First-principles data

Task: estimate the PBEsol result for Ca4ZnO5 (R-3m).
Answer: hole effective mass (harmonic mean over directions) 0.916 m0

Task: estimate the PBE+D3(BJ) result for GaB3N3P (Cm) (remark: doubtful).
Answer: hole effective mass (harmonic mean over directions) 0.727 m0